When a (100) slab of In3P2Sb in No. 119 (6.6 Å thick film) is calculated with r²SCAN+D3(BJ), the conduction band minimum below the vacuum level is 4.46 eV.
We ran PBE+D3(BJ) on a sheet of MoSTe in R3m (2 layers) (remark: doubtful) and found that its conduction band minimum below the vacuum level is 3.29 eV.
We ran GGA-PBEsol on a (100) slab of ordered Hf0.5Zr0.5O2 in No. 59 (8.9 Å thick film) and found that its conduction band minimum below the vacuum level is 2.05 eV.
When a (001) slab of rock-salt lithium bromide in No. 225 (10.8 Å thick film) is calculated with revPBE+D3(BJ), the conduction band minimum below the vacuum level is 1.53 eV.